Calculated properties

Crystal, Case, Theory, Remark, "Binding energy of the Pd 3d5/2 photoemission line (zero at the Fermi level, calibrated using one measured line) [eV]", XPS chemical shift of Pd 3d5/2 from the substrate component [eV]
bare Pd(111), "surface Pd atom (bonded to 9 Pd, and to 2 C of the adsorbate; 0.1 Å above the adsorbate-free surface's top heavy atom; one of 2 alike) beside reacted MgCp2 (split into C5H5Mg (on Pd) and C5H5 (on Pd)), coverage 0.95 per nm²", RPBE ΔSCF on r²SCAN+rVV10 geometries, "its lab check passed, but had no case like this; other products may be lower", 335.72, 0.63